First-principles data

harmonic transition-state theory on r²SCAN+rVV10//rev-vdW-DF2 predicts that the conversion of Rh(acac)(CO)2* to co-adsorbed Rh(acac)(CO)* and CO* on Rh(211) covered beforehand with 7.9 NH per nm² (1.78 nm² cell, acac: acetylacetonate) (remark: the same calculation in rev-vdW-DF2 missed its lab check on clean surfaces' barriers; the barrier may be too high, as the path starts above the reactants' lowest state; the layer rearranges into a higher form than its reference, and a lower one may exist; the slab's lower magnetic state isn't used; may be too fast, as any rise to the separated fragments isn't counted) has a log₁₀ of the forward rate constant kf (s⁻¹) at 200 °C of 9.7, a log₁₀ of the forward rate constant kf (s⁻¹) at 300 °C of 10.3, a log₁₀ of the forward rate constant kf (s⁻¹) at 400 °C of 10.7 and a log₁₀ of the reaction probability per gas-surface collision at 300 °C, without blocking by the layer of 0.0. HSE06 on r²SCAN geometries predicts that an O atom (bonded to 2 In and 2 Zn at 1.99 to 2.18 Å) (the lower in coupling of 2 such) in amorphous In-Ga-Zn oxide (In:Ga:Zn = 2:1:3) (defect-free, quenched sample 4) (remark: such values missed their lab check; a learned potential made the glass; the sign means little, as η is near 1) has a ¹⁷O NMR quadrupolar coupling parameter C_Q of -2.95 MHz.